Task: estimate the LDA result for YScIn2N4 (C2, #5) (remark: doubtful: it includes the strain energy of another functional's geometry).
Answer: energy difference ΔE with respect to the Pmm2 arrangement having 46% dissimilar-atom pairs 12.50 meV per atom